Calculated properties

| Formula | Symmetry | System | Functional | Result |
|---|---|---|---|---|
| Ba5Bi2O2 | P4/mmm | - | r²SCAN | average volume per atom 34.5 Å³ per atom |
| Pt2RhCu3 | P4/mmm | - | GGA-PBEsol | enthalpy of formation -0.01 eV/atom |
| BiCuSeTe | R-3m | - | GGA-PBEsol | directionally averaged hole effective mass (harmonic mean) 0.200 m0 |
| β-Sn | I41/amd | +0.8% biaxial strain in the (100) plane | GGA-PBEsol | density of electronic states g(E) within roughly 0.2 eV on either side of the Fermi level 0.470 states/eV per atom; mean Fermi velocity ⟨v<sub>F</sub>⟩ 12.69 10⁵ m/s; elastic strain energy 0.447 meV per atom; average in-plane stress (σ<sub>xx</sub> + σ<sub>yy</sub>)/2 (tensile > 0) 0.358 GPa |